1. SrCaIn2Sn8 [C2/m]: DFT (PBEsol) formation energy per atom -0.30 eV per atom
2. Mg2Nb2Se7 [C2/m]: MS1 formation energy per atom -0.73 eV per atom